DFT results

Within r2SCAN meta-GGA, the (010) surface of Ag1 Sn2 Te3 (Immm) is found to have an E_vac − E_F of 4.56 eV.
The (210) surface of Ga1 Mg1 (I4₁/a) was studied in DFT (PBEsol), where its E_vac − E_F equals 3.81 eV.